DFT results

Calculations on an isolated Mo adatom on Al(111) with 25% Pd in the top layer with r2SCAN+rVV10 (remark: this method missed its lab check on metal adatoms; the adatom is partly embedded, or the surface buckles under it; functionals disagree on its spin; the added element's arrangement is assumed) yield an E_ad, free-atom reference (negative for exothermic adsorption) of -3.116 eV. Calculations on an isolated iridium adatom on the (111) surface of silver subjected to 1.5% tensile biaxial strain with RPBE (remark: the same calculation in r2SCAN+rVV10 missed its lab check on metal adatoms; functionals disagree on its spin) yield an E_ad, free-atom reference (negative for exothermic adsorption) of -2.675 eV. With RPBE, we obtain for a Mg adatom on Ru(10-10) (remark: the same calculation in r2SCAN+rVV10 missed its lab check on metal adatoms; the program warned about an electronic state; the slab's magnetism may be an artefact) an E_ad, free-atom reference (negative for exothermic adsorption) of -2.233 eV. Calculations on one Ga atom adsorbed on a monolayer of h-BN with HSE06+D3(BJ)//r2SCAN+rVV10 (remark: the same calculation in r2SCAN+rVV10 missed its lab check on metal adatoms) yield an E_ad, free-atom reference (negative for exothermic adsorption) of -0.399 eV.